Simulation summary

Within HSE, a Si dangling bond (backed by three Si, a model of the Pb1 centre) near the interface of SiO2 on Si(001) under 1.5% biaxial compression (depth in Si = 1.0 Å, relative to interface 1) (remark: one site in one model; this method failed its lab check) is found to have a vertical level above valence band of Si (charge +1 to 0) of 0.37 eV, a relaxation energy after the vertical transition (charge +1 to 0) of 0.34 eV and a mass-weighted displacement ΔQ between the charge states (+1/0) of 3.0 amu^½ Å.
Within HSE, nitrogen vacancy near the interface of silicon (001) with Si3N4 (0.1 Å into Si from interface 1, 3-fold Si-coordinated site) (remark: one site in one model; this method missed its lab check) is found to have a vertical level above valence band of Si (charge +1 to 0) of 0.68 eV, a relaxation energy after the vertical transition (charge +1 to 0) of 0.32 eV, a vertical level above valence band of Si (charge 0 to +1) of 0.00 eV, a relaxation energy after the vertical transition (charge 0 to +1) of 0.36 eV and a mass-weighted displacement ΔQ between the charge states (+1/0) of 2.3 amu^½ Å.
an O vacancy near the interface of HfO2/SiO2 on the (110) surface of Si (in HfO2 (amorphous), distance 1.5 Å to the first SiO2–HfO2 boundary, interface 2, site with 3-fold hafnium coordination) was studied in HSE (remark: one site in one model; a lower structure may be missing; this method missed its lab check), where its vertical level above valence band of Si (charge +2 to +1) equals 1.71 eV, its relaxation energy after the vertical transition (charge +2 to +1) equals 1.49 eV and its mass-weighted displacement ΔQ between the charge states (+2/+1) equals 6.8 amu^½ Å.
an Si2N• center near the Si2N2O/Si(001) interface (4.7 Å from interface 2 on the amorphous Si2N2O side) was studied in HSE (remark: one site in one model; one charge is only metastable; this method missed its lab check), where its vertical level above valence band of Si (charge 0 to -1) equals 0.68 eV, its relaxation energy after the vertical transition (charge 0 to -1) equals 1.01 eV and its mass-weighted displacement ΔQ between the charge states (0/-1) equals 1.8 amu^½ Å.
Within HSE, near-interface H interstitial in Si4O5N2/Si(001) (0.9 Å into Si from interface 2, 1 N bond(s) at q = +1, 1 Si bond(s) at q = -1) (remark: one site in one model; a metastable level; its depth differs with its charge; this method missed its lab check; includes rebonding) is found to have a vertical level above valence band of Si (charge -1 to 0) of 0.00 eV, a relaxation energy after the vertical transition (charge -1 to 0) of 0.66 eV and a mass-weighted displacement ΔQ between the charge states (0/-1) of 6.4 amu^½ Å.
Within HSE, a Si vacancy near the interface of HfO2 on Si(001) (8.5 Å into the Si from interface 1, the upper (001) face of Si against HfO2, at a site bonded to 4 Si) (remark: one site in one model; the defect moves or rebonds away from this site; not converged with the cell's size; this method missed its lab check; includes rebonding) is found to have a vertical level above valence band of Si (charge 0 to -1) of 1.06 eV, a relaxation energy after the vertical transition (charge 0 to -1) of 0.44 eV, a vertical level above valence band of Si (charge -1 to 0) of 0.31 eV, a relaxation energy after the vertical transition (charge -1 to 0) of 0.32 eV and a mass-weighted displacement ΔQ between the charge states (0/-1) of 9.8 amu^½ Å.